Calculated properties

CH₂CHCHCH₂ on Rh(100), lateral cell area: 1.16 nm²
functional: optB88-vdW//rev-vdW-DF2
remark: at best metastable in rev-vdW-DF2; a forced packing, past saturation
mean adsorption energy per adsorbate (negative if bound) (4.3 per nm²): -1.45 eV

amorphous indium gallium zinc oxide with an atomic ratio of In:Ga:Zn = 2:1:3, O atom (of a hydroxyl; neighbours Zn at 1.99 Å (which has 4 O), Zn at 2.13 Å (4 O), Zn at 2.16 Å (5 O); H at 0.987 Å; 0.99 Å from the defect) at interstitial H (charge +1; as a hydroxyl; nearest metals Zn at 2.3 Å, Zn at 2.5 Å, Zn at 2.5 Å, Zn at 2.6 Å and Ga at 2.8 Å)
functional: r²SCAN with a full core hole
remark: such values missed their lab check; a learned potential made the glass
shift of the onset of the O K-edge absorption (relative to the same atom without the defect): 1.86 eV
shift of the centroid of the O K-edge absorption (relative to the same atom without the defect): 0.81 eV

Mg-doped 4H-SiC (P6₃mc, 1.3×10²¹ cm⁻³, 2.78% of C sites substituted), periodic array of neutral dopants, site beside 4 Si (quasi-cubic), at the undoped r2SCAN lattice, site symmetry 1, no spin-orbit coupling
functional: r2SCAN meta-GGA
remark: not checked against measurements; another form is close in energy, and other methods may prefer it; other states lie between the host-like edges
computed change in the band gap on doping (between the host-like band edges): 0.292 eV

amorphous indium gallium oxide with an atomic In:Ga ratio of 1:5, Ga atom (bonded to 5 O; to 4 O without the defect; 3.97 Å from the defect) at interstitial H (charge -1; as a hydroxyl; nearest metals Ga at 2.2 Å, In at 2.6 Å, Ga at 2.8 Å, Ga at 2.8 Å and Ga at 3.1 Å)
functional: HSE06 on r²SCAN geometries
remark: such values missed their lab check; a learned potential made the glass; metals trap two of the electrons, and in HSE06 such forms are almost never as stable as charge +1; includes a lasting rearrangement of the glass
quadrupole coupling C_Q of ⁷¹Ga: 10.3 MHz